Simulation summary

Fr₂AsOCl₄F (I4mm) by HSE06 hybrid DFT (remark: doubtful: it includes the strain energy of another functional's geometry) => excess enthalpy over a mechanical mixture of I4mm Fr₂AsOF₅ and I4mm Fr₂AsOCl₅ 3.401 meV per atom